{"formula": "aluminium nitride", "case": "Mg(Al)–Ti(Al) pair, charge -1, spin 1/2, about Cs symmetry, nucleus: Al with 4 N at 1.87 to 1.91 Å, 3.18 Å from the atom with the most spin, mean of 2 alike", "xc": "r²SCAN on HSE06 geometries", "aluminum-27 nuclear quadrupole coupling eQV_zz/h [MHz]": -2.69, "Voronoi atomic spin population ρ [electrons]": 0.008}
{"formula": "theta-Al2O3", "sg": "C2/m", "case": "N on O's site next to N on O's site, charge -1, spin 1/2, on the O site with 3 Al at a mean 1.79 Å and the O site with 3 Al at a mean 1.79 Å, about C2h symmetry, nucleus: Al with 1 N at 1.85 Å and 5 O at 1.90 to 2.05 Å, 1.85 Å from the atom with the most spin, mean of 2 alike", "xc": "HSE", "remark": "this charge is never the stable one", "aluminum-27 nuclear quadrupole coupling eQV_zz/h [MHz]": -11.4, "ηQ": 0.38, "Voronoi atomic spin population ρ [electrons]": 0.001, "spin-up minus spin-down s occupation in the atom's PAW sphere [electrons]": -0.002, "atomic p spin population ρp (PAW sphere) [electrons]": -0.001, "d-projected spin magnetization within the atom's PAW sphere [electrons]": 0.001}